{"compound": "monoclinic Ba2BiTaO6", "system": "arsenic substituting for bismuth (As_Bi), site fraction 1/4", "method": "r²SCAN", "substitution energy [eV]": -0.2}